DFT results

Σ17 (530)/[001] symmetrical tilt boundary in FCC Rh; r²SCAN; radius of the largest interstitial hole, to the nearest nucleus: 2.14 Å